Calculated properties

According to DFT-PBEsol, the (11-20) face of Ga4NiCo2Ir (R-3m) (d_slab = 8.2 Å) has a work function of 4.97 eV.

At the DFT-r2SCAN level, the (1 0 0) face of Al2La2Ge (Cmcm) (d_slab = 6.1 Å) (remark: doubtful: the cells may differ in a second way, such as a distortion that only some of them made, so their differences needn't come from the stated change) shows a work function of 3.18 eV.

At the DFT-r2SCAN level, the (1 1 0) face of TcCs2Br6 (Fm-3m) (d_slab = 7.4 Å) shows a work function of 5.50 eV.

According to DFT (LDA), the (10-10) face of Zr2HfC3 (P-3m1) (d_slab = 14.2 Å) has a work function of 3.88 eV.